Task: estimate the r2SCAN meta-GGA result for Re_W in AlMo2W in P42/mmc (1/8 substitution).
Answer: DOS near EF (about ±0.4 eV) 0.426 states/eV per atom